r2SCAN gives CaMgIn in I4/mmm a cell parameter a of 4.631 Å and a cell parameter along the c axis of 15.84 Å. HSE06 gives the (001) facet of monoclinic sodium antimony disulfide in No. 15 (8.5 Å film) an E_vac − E_VBM of 5.10 eV.